FeCoP4 [P2/m] by DFT-r2SCAN -> energy of formation -0.46 eV per atom
Pt$_3$Ge/Re/Ru(0001) under +2% strain at 250 °C by VASP (RPBE) -> lowest exchange energy with the second layer 1.51 eV, CO adsorption energy -0.857 eV, M-CO stretch of atop CO 433 cm⁻¹, C-O stretch of atop CO 2067 cm⁻¹
HfRhAu$_2$ [Pmmn] by DFT-r2SCAN -> volume 16.9 Å³ per atom
CaRhF$_6$ [R$\bar{3}$] by DFT-r2SCAN -> volume 14.6 Å³ per atom